Simulation summary

- NbGaGe(131) (Cmcm): r²SCAN+rVV10 specific surface energy 1.74 J m⁻²
- Sr2NiWO6(101) (I4/m): r²SCAN+U specific surface energy 1.21 J m⁻²
- HfZnAl(311) (Cmmm): DFT (r2SCAN) specific surface energy 1.74 J m⁻²
- Sc4Bi3Te(310) (Pm-3m): DFT (r2SCAN) specific surface energy 0.65 J m⁻²
- BaRh2Si9 (C2/c), (130) surface: DFT (r2SCAN) specific surface energy 1.22 J m⁻²
- Ga3O3N(11-20) (R-3m): DFT (r2SCAN) specific surface energy 1.77 J m⁻²
- Sb2SiSe4(0001) (R-3m): r²SCAN+rVV10 specific surface energy 0.16 J m⁻²
- ilmenite NaNbO3(10-17): r²SCAN+rVV10 specific surface energy 0.70 J m⁻²